Simulation summary

According to HSE06 on r2SCAN geometries, a Zn atom (bonded to 4 O; 3.69 Å from the defect) at interstitial H (charge -1; as a hydroxyl; nearest metals Zn at 2.6 Å, Zn at 2.7 Å, Zn at 2.9 Å, Ga at 3.0 Å and In at 3.2 Å) in amorphous InGaZnO_x (In/Ga/Zn molar ratio 1/3/6) (remark: such values missed their lab check; a learned potential made the glass; it may ionize in a larger cell; metals trap two of the electrons, and in HSE06 such forms are almost never as stable as charge +1) has a ⁶⁷Zn quadrupole coupling constant (C_Q) of 16.7 MHz. According to LAK on r2SCAN geometries, a Zn atom (bonded to 4 O; 3.52 Å from the defect) at an O vacancy holding one H (charge -1; as H on metal; the missing O was bonded to 2 In and 1 Zn; nearest metals In at 1.7 Å, Zn at 1.8 Å, In at 2.6 Å, Zn at 2.8 Å and In at 3.0 Å) in In-Zn-O in the amorphous phase (In:Zn at. ratio 1:5) (remark: such values missed their lab check; a learned potential made the glass; it may ionize in a larger cell; metals trap two of the electrons, and in HSE06 such forms are almost never as stable as charge +1) has a ⁶⁷Zn quadrupole coupling constant (C_Q) of 25.6 MHz. At the HSE06 on r2SCAN geometries level, a Zn atom (bonded to 4 O; to 3 O without the defect; 2.51 Å from the defect) at an O vacancy holding one H (charge -1; as H on metal; the missing O was bonded to 3 Ga; nearest metals Ga at 1.5 Å, Ga at 1.9 Å, Ga at 2.0 Å, Zn at 2.5 Å and Zn at 3.4 Å) in Ga-Zn-O in the amorphous phase (Ga:Zn at. ratio 1:2) (remark: such values missed their lab check; a learned potential made the glass; it may ionize in a larger cell; metals trap two of the electrons, and in HSE06 such forms are almost never as stable as charge +1) shows a ⁶⁷Zn quadrupole coupling constant (C_Q) of 36.3 MHz. At the r2SCAN level, a Zn atom (bonded to 5 O; 3.76 Å from the defect) at an O vacancy with one H 3.4 Å away (charge -1; as H on metal; the missing O was bonded to 2 Ga and 2 Zn; the metals nearest to the vacant site are Zn at 1.3 Å, Zn at 1.6 Å, Ga at 2.3 Å, In at 2.8 Å and Ga at 3.2 Å) in amorphous InGaZnO4 (cooled at 3 K/ps) (remark: such values missed their lab check; a learned potential made the glass; it may ionize in a larger cell; metals trap two of the electrons, and in HSE06 such forms are almost never as stable as charge +1) shows a ⁶⁷Zn quadrupole coupling constant (C_Q) of 12.7 MHz and an asymmetry parameter η of the electric field gradient tensor of 0.53. At the LAK on r2SCAN geometries level, a Zn atom (bonded to 5 O at 1.99 to 2.29 Å) in In-Zn-O in the amorphous phase (In:Zn at. ratio 1:2) (no defects, quench #6) (remark: such values missed their lab check; a learned potential made the glass; the sign means little, as η is near 1) shows a ⁶⁷Zn quadrupole coupling constant (C_Q) of 12.9 MHz. At the HSE06 on r2SCAN geometries level, a Zn atom (bonded to 4 O; 3.45 Å from the defect) at interstitial H (charge -1; as H on metal; nearest metals Zn at 1.7 Å, Zn at 1.7 Å, Zn at 2.2 Å, Zn at 2.8 Å and Zn at 3.4 Å) in Ga-Zn-O in the amorphous phase (Ga:Zn at. ratio 1:5) (remark: such values missed their lab check; a learned potential made the glass; usually not the lowest form at this charge; the sign means little, as η is near 1) shows a ⁶⁷Zn quadrupole coupling constant (C_Q) of 16.9 MHz. According to r2SCAN with semicore states, a Zn atom (bonded to 4 O at 1.91 to 2.06 Å) in Ga-Zn-O in the amorphous phase (Ga:Zn at. ratio 1:1) (no defects, quench #5) (remark: such values missed their lab check; a learned potential made the glass; the sign means little, as η is near 1) has a ⁶⁷Zn quadrupole coupling constant (C_Q) of 15.3 MHz. At the r2SCAN with semicore states level, a Zn atom (bonded to 5 O at 1.98 to 2.20 Å) in amorphous InGaZnO_x (In/Ga/Zn molar ratio 2/1/3) (no defects, quench #4) (remark: such values missed their lab check; a learned potential made the glass) shows a ⁶⁷Zn quadrupole coupling constant (C_Q) of -12.6 MHz.